Computed values

At the DFT (r2SCAN) level, the potassium calcium iridium oxide K$_2$Ca$_2$Ir$_2$O$_9$ (space group C2, monoclinic) shows a density of 5.78 g/cm^3, a decomposition energy (negative if stable) of 34 meV/atom and a cohesive energy of 4.75 eV per atom.

At the DFT (r2SCAN) level, the lutetium tantalum nitride LuTaN (space group P4/nmm, tetragonal) shows a density of 13.32 g/cm^3, a decomposition energy (negative if stable) of 129 meV/atom, a cohesive energy of 6.94 eV per atom and a DOS at E$_F$ of 0.61 per eV per atom.

According to r²SCAN+rVV10, ReTeCl (space group P$\bar{1}$, triclinic) has a density of 7.52 g/cm^3, a decomposition energy (negative if stable) of -2 meV/atom and a cohesive energy of 4.46 eV per atom.

At the DFT (r2SCAN) level, the yttrium niobium beryllium sulfide Y$_2$NbBe$_4$S (space group R$\bar{3}$m, rhombohedral) shows a density of 4.48 g/cm^3, a decomposition energy (negative if stable) of -3 meV/atom, a cohesive energy of 4.83 eV per atom and a DOS at E$_F$ of 0.32 per eV per atom.